Calculated properties

| Crystal | Space group | Theory | Remark | Result |
|---|---|---|---|---|
| Fe2SrBa3O9 | P-3m1, #164 | PBEsol+DMFT | not the ground state | largest lasting moment of a d shell in the paramagnet 2.909 μB; largest instantaneous moment of a d shell 3.171 μB |
| Al4PtCu7Ru2 | Amm2, #38 | MACE-MPA-0 (machine-learned potential) | - | volume 13.4 Å³ per atom |